First-principles data

crystal & symmetry & case & method & remark & result \\
\hline
Ti2FeNi9 & P4/mmm & - & LDA & - & net magnetic moment 0.4 μB/atom \\
CrPt$_{5}$ & Pm & ε_[010] = +2.4%, uniaxial & vdW-DF-C09 & - & density of states within about 0.4 eV of the Fermi level 1.232 states/eV per atom; largest spin moment on one atom 2.670 μB \\
MgBe$_{2}$Zn$_{2}$S$_{5}$ & R3m & 40% unlike-species pairs, R3m ordering & r²SCAN & - & energy relative to the R3m order with 20% unlike pairs -2.843 meV/atom \\
TaPt & Pm$\bar{3}$m & - & GGA-PBEsol & doubtful: the cell is unstable against strain in DFT & elastic constant C11 126.7 GPa; elastic constant C12 318.7 GPa; elastic constant C44 37.86 GPa \\
C$_{2}$N$_{2}$Te$_{3}$ & Pnma & - & MS-PBEl & doubtful & hole mass (harmonic mean over directions) 0.859 m_e \\
MoCo$_{3}$SiGe$_{3}$ & P1 & under 2.5 GPa & GGA-PBEsol & - & density of states within about 0.2 eV of the Fermi level 0.819 states/eV per atom \\
Mg$_{3}$Al$_{2}$P$_{4}$ & C2/c & - & rMS-RPBEl & - & theoretical band gap 1.7 eV \\
Nb6V7 & R-3m & - & PET-OMat-S (machine-learned potential) & - & formation energy 0.0 eV/atom \\
Ag3TeSe4 & Cmmm & +1% uniaxial strain along [001] & r²SCAN & - & lattice constant a 7.893 Å; lattice constant b 8.009 Å; lattice constant c 5.595 Å; density 7.203 g/cm³; mean distance to the nearest neighbour 2.791 Å; shortest distance from Te to its first shell of neighbours 2.798 Å \\
černýite (Cu$_{2}$CdSnS$_{4}$) & - & ε_[110] = -0.5%, uniaxial & r²SCAN & - & volume 21 Å³/atom \\
ZnBi$_{2}$O$_{6}$ & Pnnm & - & GGA-PBEsol & doubtful: the gap is so narrow that the bands may be inverted & mean electron effective mass 1.73 m_e \\
Nb$_{5}$Pd$_{2}$ & I4/mmm & - & LDA & - & density of states within about 0.2 eV of the Fermi level 0.918 states/eV per atom \\
HfW$_{2}$AlC$_{2}$ & P6$_{3}$/mmc & - & PET-OMat-S (machine-learned potential) & - & shear modulus (Hill average) 134.1 GPa; Young's modulus (Hill average) 336.5 GPa; elastic constant C11 384.2 GPa; elastic constant C12 143.7 GPa; elastic constant C13 158.9 GPa; elastic constant C33 364.4 GPa \\
Fe$_{5}$Sn & C2/m & ferromagnetic & r²SCAN & - & density of states within about 0.2 eV of the Fermi level 0.454 states/eV per atom; spin polarisation near the Fermi level -26.57 %; largest spin moment on one atom 2.754 μB \\
MnPt$_{2}$Al & Cmmm & +1% equibiaxial strain in (010) & GGA-PBEsol & not the ground state & volume 14 Å³/atom \\
Ca$_{4}$SSe$_{3}$ & Cmmm & - & r²SCAN & - & bulk modulus 54 GPa \\